First-principles data

## (31-2) Cs2Bi2V2WO12 surface [No. 15]
r2SCAN meta-GGA results
surface energy: 0.34 J/m2

## Ag3Au3In [No. 8]
r2SCAN meta-GGA results
resistivity at 300 K of a square wire 8 nm wide in r2SCAN: 15.0 μΩ cm

## Cd2ZnAlSi2As5Se [No. 1]
HSEsol results
computed least direct gap: 2.03 eV
computed band gap with spin-orbit coupling: 1.88 eV
density: 4.95 g/cm³
energy above competing phases: 29 meV/atom

## ordered Hf0.5Ti0.5O2 [No. 88]
MPB, on r2SCAN with the gap of HSE06 results
shortest wavelength at which a waveguide's dispersion is anomalous: 549 nm